First-principles data

| Formula | Symmetry | System | Theory | Remark | Enthalpy relative to the wurtzite structure [meV/atom] |
|---|---|---|---|---|---|
| cubic CdS | #216 | under 3 GPa pressure | revPBE | doubtful: it includes the strain energy of another functional's geometry | 1.17 |
| GaSb-I | - | under 2 GPa pressure | PBE+D3 | doubtful: it includes the strain energy of another functional's geometry | -13.21 |